First-principles data

Formula & System & Functional & Remark & Total energy with respect to the polar structure [meV per 8-atom cell] \\
\hline
1L-NbOCl2 in the NbOI2-type phase & at -2% strain along the halogen-bridged axis with the other axis held, in a form with the cell's two metals shifted opposite ways, on the polar form's lattice & LDA & not checked against measurements & 3.55 \\